compound, space group, method, result
Ba1 Cl2 H1, P2/m, N12, maximum zone-centre phonon frequency ω_max of the modelled cell 4428 1/cm
In8 Ni3 Pd1, Pm-3m, r²SCAN, "maximum zone-centre phonon frequency ω_max of the modelled cell 189.6 1/cm; energy of mixing ΔE_mix (reference states: PdIn2 and NiIn2, both in space group Fm-3m) 2.509 meV/atom"
Br1 Cl1 F2 Pd1 Rb2, Amm2, HSE, "maximum zone-centre phonon frequency ω_max of the modelled cell 494.0 1/cm; energy of mixing ΔE_mix (reference states: Rb2PdF3Br and Rb2PdCl3Br, both in space group Amm2) 10.89 meV/atom"
RbSnBr3, R-3c, PET-OMAD-S (machine-learned potential), maximum zone-centre phonon frequency ω_max of the modelled cell 151.1 1/cm
O1 S2 Sr3, P-3m1, SevenNet-0 (machine-learned potential), maximum zone-centre phonon frequency ω_max of the modelled cell 298.7 1/cm
C4 Cu1 Ga1 N3 P1, R3m, LDA, maximum zone-centre phonon frequency ω_max of the modelled cell 2268 1/cm
K4 S1 Se1, R-3m, r²SCAN, maximum zone-centre phonon frequency ω_max of the modelled cell 185.8 1/cm
Ge1 Li2 N2 O2 Zr1, Pmm2, MACE-MPA-0 (machine-learned potential), maximum zone-centre phonon frequency ω_max of the modelled cell 570.6 1/cm
MgScAg4, F-43m, HSE, maximum zone-centre phonon frequency ω_max of the modelled cell 251.2 1/cm; Poisson's ratio ν_H in the Hill approximation 0.302; longitudinal sound velocity v_l (polycrystalline) 4.287 km s⁻¹; transverse wave speed c_T in a polycrystalline solid 2.284 km s⁻¹; Debye temperature Θ_D from the average sound velocity 281.8 K
Co1 In1 K2 O4, Cm, HSE, maximum zone-centre phonon frequency ω_max of the modelled cell 636.7 1/cm; largest atomic spin magnetic moment 1.815 μB
La1 Pt1 Sb1, Cmcm, MACE-MPA-0 (machine-learned potential), maximum zone-centre phonon frequency ω_max of the modelled cell 174.6 1/cm
L12 Pd3Sn, -, HSE, maximum zone-centre phonon frequency ω_max of the modelled cell 211.8 1/cm
tetragonal strontium molybdate(VI), -, GGA-PBEsol, maximum zone-centre phonon frequency ω_max of the modelled cell 881.8 1/cm
rock-salt yttrium monoarsenide, Fm-3m, LDA, maximum zone-centre phonon frequency ω_max of the modelled cell 208.8 1/cm
La1 Lu3 S4 Se1 Te1, P1, HSE, "maximum zone-centre phonon frequency ω_max of the modelled cell 328.1 1/cm; energy of mixing ΔE_mix (reference states: Lu4S4TeSe and La4S4TeSe, both in space group C2/m) 19.74 meV/atom"
Ba1 O4 Sr3, Pm-3m, GGA-PBEsol, "maximum zone-centre phonon frequency ω_max of the modelled cell 291.7 1/cm; energy of mixing ΔE_mix (reference states: BaO and SrO, both in space group Fm-3m) 38.09 meV/atom"
Sr3CaS4, Cmmm, r²SCAN, maximum zone-centre phonon frequency ω_max of the modelled cell 263.8 1/cm
Ge1 O12 Se4 Si1, P-1, r2SCAN+D3(BJ), "maximum zone-centre phonon frequency ω_max of the modelled cell 875.7 1/cm; energy of mixing ΔE_mix (reference states: GeSe2O6 and SiSe2O6, both in space group P21/c) 1.494 meV/atom"
Na2 O7 P2 Pt2 S1, Cm, r²SCAN, maximum zone-centre phonon frequency ω_max of the modelled cell 1064 1/cm
Cu2 Sr1 Te2, Fmmm, PET-OMat-S (machine-learned potential), maximum zone-centre phonon frequency ω_max of the modelled cell 143.9 1/cm
As2 Ba1 Co2, Fmmm, PET-OMat-S (machine-learned potential), maximum zone-centre phonon frequency ω_max of the modelled cell 271.7 1/cm
As1 Ca1 Mn1 P1 Rh1, Imm2, PET-OMat-S (machine-learned potential), "maximum zone-centre phonon frequency ω_max of the modelled cell 386.9 1/cm; energy of mixing ΔE_mix (reference states: CaMnRhP2 and CaMnRhAs2, both in space group I-4m2) 0.717 meV/atom"
InSe (indium(II) selenide), C2/m, SevenNet-0+D3(BJ) (machine-learned potential), maximum zone-centre phonon frequency ω_max of the modelled cell 236.4 1/cm
Ba2 S1 Te1, P4/mmm, r²SCAN, "maximum zone-centre phonon frequency ω_max of the modelled cell 133.7 1/cm; energy of mixing ΔE_mix (reference states: BaTe and BaS, both in space group Fm-3m) 92.15 meV/atom"
Mg1 Te2 Zn1, Pmn2_1, r²SCAN, maximum zone-centre phonon frequency ω_max of the modelled cell 269.0 1/cm
Ca3 Nb1 O9 Sr1 Ta1, P3m1, r²SCAN, maximum zone-centre phonon frequency ω_max of the modelled cell 891.4 1/cm
Pb2 S1 Se2 Sn2 Te1, Pmm2, PET-OMat-S (machine-learned potential), maximum zone-centre phonon frequency ω_max of the modelled cell 186.1 1/cm
Ag2 Al2 S1 Se1 Te2, C2, r²SCAN, "maximum zone-centre phonon frequency ω_max of the modelled cell 402.1 1/cm; energy of mixing ΔE_mix (reference states: Ag2Al2STe3 and Ag2Al2SSe3, both in space group C2) 9.653 meV/atom"
Al1 Mo1 Ta1 Ti1, Cmm2, PET-OMAD-S (machine-learned potential), maximum zone-centre phonon frequency ω_max of the modelled cell 322.6 1/cm
Ge2 Mg1 Sr3, Pn-3m, GGA-PBEsol, maximum zone-centre phonon frequency ω_max of the modelled cell 166.5 1/cm
Ga5Al3Sb4As4, Amm2, GGA-PBEsol, "maximum zone-centre phonon frequency ω_max of the modelled cell 341.1 1/cm; energy of mixing ΔE_mix (reference states: Ga5Al3Sb8 and Ga5Al3As8, both in space group Amm2) 31.93 meV/atom"
CrAl4, Im-3m, r²SCAN, maximum zone-centre phonon frequency ω_max of the modelled cell 419.5 1/cm